Computed values

LDA predicts that neutral V_Se in rhombohedral NiSe (R3m) (30 atoms per supercell) has a near-Fermi-level density of states (DOS, window half-width ≈ 0.4 eV) of 0.615 states/eV per atom.
r²SCAN predicts that Sn_Si in rhombohedral ZnSiSb₂ (R3m) (on 1 of 13 sublattice sites) has a near-Fermi-level density of states (DOS, window half-width ≈ 0.4 eV) of 0.182 states/eV per atom.